With HISS, we obtain for H_i⁰ in Ti3Ga in Pm-3n (calculated in a cell of 32 atoms) a DOS within ~0.4 eV of EF of 0.906 states/eV per atom.

Calculations on φ-AgIn2 in I4/mcm with DFT (LDA) yield a DOS within ~0.4 eV of EF of 0.406 states/eV per atom.

Calculations on Hf_Y in Y2IrNi in Fm-3m (on 1 of 16 sublattice sites) with BEEF-vdW yield a DOS within ~0.4 eV of EF of 0.574 states/eV per atom.

Calculations on V_Nb⁰ in NbSiC2 in Pmn21 (calculated in a cell of 32 atoms) with r²SCAN+rVV10 yield a DOS within ~0.4 eV of EF of 0.252 states/eV per atom.